Calculated properties

When an As dangling bond (backed by two Ga and one As) near the interface of Al2O3 on As-terminated GaAs(001) (1.6 Å into the GaAs from interface 2, the lower As-terminated (001) face of GaAs against Al2O3, total charge 0, reaction: As-H + H′2 → As-H′ + HH′) is calculated with r²SCAN (remark: one path at one site in one model; an end point may not be fully relaxed; the path dips below its end; not checked against measurements), the energy of the final configuration relative to an isolated uncharged passivated centre and one H$_{2}$ molecule in vacuum is 0.24 eV.